Calculated properties

hexagonal Ta₃AsS₆ (P6₃22, no. 182) by r2SCAN meta-GGA => density 7.11 g/cm³, energy above competing phases 98 meV/atom, cohesive energy 5.39 eV/atom, states at Fermi level 0.07 per eV per atom
orthorhombic Hf₂LaNaO₆ (Pmn2₁, no. 31) by r2SCAN meta-GGA => density 7.72 g/cm³, energy above competing phases 19 meV/atom, cohesive energy 7.00 eV/atom
Pt2Ga2Al (P-4c2) by r2SCAN+rVV10 => energy of formation -0.64 eV/atom
orthorhombic ReVN₃ (Cmcm, no. 63) by r2SCAN meta-GGA => density 9.65 g/cm³, energy above competing phases 128 meV/atom, cohesive energy 5.76 eV/atom, states at Fermi level 0.42 per eV per atom
tetragonal Y₃SiN₄F (I4/mcm, no. 140), point defect V_{N}⁰ by r2SCAN meta-GGA => change of the net moment by a vacancy 1 μB
tetragonal ZnSm₂BaSe₅ (I4/mcm, no. 140) by r2SCAN+rVV10 => bulk modulus 61 GPa
tetragonal RuMn₂V₅ (P4/mmm, no. 123), (210) slab by r2SCAN meta-GGA => surface energy 2.80 J/m2
orthorhombic ZrCuCsSe₂S (Cmcm, no. 63) by an optimally tuned hybrid with spin-orbit coupling => calculated band gap 1.50 eV